Computed values

Q: What does r²SCAN+rVV10 with HSE06 band edges give for a N-on-Se substitution in InMg2LiSe4 [Pmn21] (under growth conditions most conducive to the defect, on the 2a site at (0, 0.83, 0.12))?
A: The formation energy with Fermi level at valence band top (charge +3) is 2.79 eV, the formation energy with Fermi level at valence band top (charge +2) is 2.96 eV, the formation energy with Fermi level at valence band top (charge 0) is 2.97 eV and the formation energy with Fermi level at valence band top (charge -1) is 3.91 eV.

Q: What does r²SCAN with HSE06 band edges give for a Fe-on-Sc substitution in ScCuSrS3 [Cmcm] (remark: further charges may be stable)?
A: The emission width at 300 K (electron capture at charge 0) is 0.32 eV.

Q: What does r²SCAN+rVV10 give for a (100)-oriented C10H18O4Sn2 surface [P-1] (top layer H (out of H3C2O2), then H2C (out of H3C), H, C, Sn, 2 H, H (out of H3C), H4O, C, H3C, H2C2O2 (out of H3C2O2) and C, from the bulk band edges)?
A: The electron affinity is 1.81 eV.

Q: What does r²SCAN+rVV10 with HSE06 band edges give for a Li-on-Zn substitution in ordered Hg0.75Zn0.25S [P-43m] (optimal growth conditions for forming the defect)?
A: The formation energy with Fermi level in mid gap is 0.43 eV.

Task: estimate the r²SCAN with HSE06 band edges result for antisite N on the Mo sublattice in MoMg3N4 [Pmn21].
Answer: unpaired electrons (charge +3) 0.00, unpaired electrons (charge +2) 1, unpaired electrons (charge +1) 0.00, unpaired electrons (charge 0) 1 and unpaired electrons (charge -1) 0.00

Task: estimate the r²SCAN with HSE06 band edges result for an O vacancy in La2As4O9 [P-1] (crystallographic site 2i, (x, y, z) = (0.15, 0.6, 0.64)) (remark: further charges may be stable).
Answer: transition level above valence band (+2/0) 2.11 eV, transition level below conduction band (+2/0) 2.55 eV, transition level above valence band (0/-1) 3.54 eV, transition level below conduction band (0/-1) 1.13 eV, transition level above valence band (-1/-2) 3.65 eV and transition level below conduction band (-1/-2) 1.02 eV

Q: What does r2SCAN meta-GGA give for the (110) surface of HoFe4Al8 [I4/mmm] (ending in half a plane of Fe over 2 Al)?
A: The outer atoms move out from slab middle (Fe) is -0.15 Å.

Q: What does r²SCAN+rVV10 with HSE06 band edges give for a Li-on-Zn substitution in ordered Cd0.8Zn0.2Te [R3m] (optimal growth conditions for forming the defect)?
A: The formation energy with Fermi level in mid gap is -0.11 eV.

Task: estimate the r2SCAN meta-GGA result for the (100) surface of Zr4GeP [P4/mcc] (ending in Zr over P).
Answer: work function 2.87 eV

Task: estimate the r²SCAN+rVV10 with HSE06 band edges result for an Ag vacancy in NbCu2AgSe4 [P-42m] (optimal growth conditions for forming the defect).
Answer: formation energy with Fermi level in mid gap 0.37 eV

Q: What does HSE06 hybrid DFT give for a (0001)-oriented GeAs4Te7 surface [P-3m1] (top layer Te, then As, Te and As, from the bulk band edges)?
A: The electron affinity is 4.27 eV.

Task: estimate the r²SCAN+rVV10 result for a (010)-oriented Ba5P9 surface [Fdd2] (top layer Ba, then 2 P).
Answer: work function 2.35 eV

Q: What does HSE06 hybrid DFT give for O on P's site in MgHgSi2P4 [I-4] (remark: further charges may be stable)?
A: The transition level above valence band (+1/-1) is 1.43 eV and the transition level below conduction band (+1/-1) is 0.77 eV.

Task: estimate the r2SCAN meta-GGA result for the (010) surface of Rb4Mg3H10 [Cmce] (ending in RbH over Mg).
Answer: tensile surface stress averaged over directions 0.1 N/m

Q: What does r2SCAN meta-GGA give for the dilute limit of Fe doping in ScGe2 [Cmcm] (remark: it replaces Ge)?
A: The heat of solution at saturation is 1.36 eV, the change of volume is -0.9 Å³ per solute atom and the solute moment is 2.7 μB.

Q: What does HSE06 hybrid DFT give for a Li-on-Mg substitution in antiperovskite BiMg3N?
A: The transition level above valence band (0/-1) is 0.00 eV and the transition level below conduction band (0/-1) is 1.26 eV.

Q: What does r2SCAN meta-GGA give for O vacancy in α-Al2O3 [R-3c]?
A: The metastable transition level above valence band (0/-1) is 7.10 eV and the metastable transition level above valence band (-1/-2) is 7.21 eV.

Q: What does r²SCAN with HSE06 band edges give for antisite As on the Al sublattice in Al2GaAs3 [Cc] (under growth conditions most conducive to the defect, on the 4a site at (0.5, 0.08, 0.5))?
A: The formation energy with Fermi level in mid gap is 1.68 eV.

Q: What does DD-RSH-CAM give for an Ag vacancy in CdCuAgSiTe4 [I-4]?
A: The transition level above valence band (0/-1) is 0.04 eV and the transition level below conduction band (0/-1) is 1.35 eV.

Q: What does r2SCAN meta-GGA give for the (110) surface of chalcopyrite AgGaS2 [I-42d] (ending in S over AgGa, from the bulk band edges)?
A: The electron affinity is 4.49 eV.

Task: estimate the r²SCAN+rVV10 with HSE06 band edges result for a N-on-Se substitution in AgLaBaSe2S [Cmcm] (remark: further charges may be stable).
Answer: zero phonon line (electron capture at charge 0) 1.61 eV, relaxation energy (electron capture at charge 0) 0.44 eV, mean phonon energy (electron capture at charge 0) 27 meV, lower bound on the Huang Rhys factor (electron capture at charge 0) 16.0, classical barrier to nonradiative capture (electron capture at charge 0) 0.79 eV and emission peak if radiative (electron capture at charge 0) 1.17 eV

Task: estimate the r2SCAN meta-GGA result for the (100) surface of Y2RhGa3 [Cm] (ending in Y over RhGa).
Answer: work function 3.25 eV

Task: estimate the r²SCAN+rVV10 with HSE06 band edges result for a Co-on-B substitution in hexagonal BN.
Answer: transition level above valence band (+1/0) 1.52 eV, transition level below conduction band (+1/0) 4.00 eV, transition level above valence band (0/-1) 3.00 eV, transition level below conduction band (0/-1) 2.52 eV, transition level above valence band (-1/-2) 5.33 eV and transition level below conduction band (-1/-2) 0.19 eV

Q: What does r2SCAN meta-GGA give for a random alloy of Gd2SnRuO7 [Fd-3m]?
A: The mixing energy is 11.9 meV/atom, the interaction parameter is 0.263 eV per shared site, the density is 7.72 g/cm³ and the volume above Vegard's law is 0.1 %.

Task: estimate the HSE06 hybrid DFT result for a Sc–Zn defect pair (Sc_Ga–Zn_Ga) in GaN.
Answer: binding energy (positive if they attract) (Fermi level at the valence band's top) 0.03 eV, binding energy (positive if they attract) (Fermi level at mid-gap) 0.03 eV, binding energy (positive if they attract) (Fermi level at the conduction band's bottom) 0.03 eV and binding energy (positive if they attract) (between neutral defects) 0.03 eV

Q: What does r2SCAN meta-GGA give for a (001)-oriented Co2TbSi2 surface [I4/mmm] (top layer Tb, then Si and, on the other side, top layer Si, then 2 Co)?
A: The mean surface energy is 1.83 J/m² and the mean tensile surface stress averaged over directions is 0.5 N/m.

Q: What does HSE06 hybrid DFT give for the (101) surface of CaZnSbF [P4/nmm] (ending in Sb over ZnF, from the bulk band edges)?
A: The ionization energy is 4.57 eV.

Q: What does r²SCAN with HSE06 band edges give for an As-on-Ge substitution in KGeH3 [P21/m]?
A: The transition level above valence band (+1/-1) is 1.94 eV and the transition level below conduction band (+1/-1) is 1.17 eV.

Q: What does r²SCAN+rVV10 with HSE06 band edges give for Cd vacancy in CsErCdTe3 [Cmcm]?
A: The zero phonon line (electron capture at charge -1) is 1.43 eV, the relaxation energy (electron capture at charge -1) is 0.55 eV, the mean phonon energy (electron capture at charge -1) is 11 meV, the lower bound on the Huang Rhys factor (electron capture at charge -1) is 51.2, the classical barrier to nonradiative capture (electron capture at charge -1) is 0.36 eV and the emission peak if radiative (electron capture at charge -1) is 0.88 eV.

Q: What does r2SCAN meta-GGA give for a (10-10)-oriented LaSeF surface [P63/mmc] (top layer F (out of LaF), then La (out of LaF) and 2 Se)?
A: The surface energy is 0.61 J/m2.

Task: estimate the r²SCAN+rVV10 with HSE06 band edges result for an Ag vacancy in TaAg3S4 [P-43m].
Answer: unpaired electrons (charge 0) 1 and unpaired electrons (charge -1) 0.00

Q: What does r²SCAN+rVV10 with HSE06 band edges give for a Ba-on-Rb substitution in NbAgRb2S4 [Fddd] (remark: further charges may be stable)?
A: The zero phonon line (hole capture at charge 0) is 2.29 eV, the relaxation energy (hole capture at charge 0) is 0.32 eV, the mean phonon energy (hole capture at charge 0) is 34 meV, the lower bound on the Huang Rhys factor (hole capture at charge 0) is 9.4, the classical barrier to nonradiative capture (hole capture at charge 0) is 3.01 eV and the emission peak if radiative (hole capture at charge 0) is 1.97 eV.